a Ga dangling bond (backed by two As and one O) with Si in place of the Ga near the interface of Al2O3 on Ga-terminated GaAs(001) (0.5 Å into the GaAs from interface 2, the lower cation-terminated (001) face of GaAs against Al2O3) was studied in HSE06 (remark: one site in one model; one charge is only metastable; includes a wider rearrangement of the stack; this method missed its lab check), where its (0/-1) charge transition level above the VBM of GaAs equals 2.39 eV and its (-1/-2) charge transition level above the VBM of GaAs equals 1.34 eV.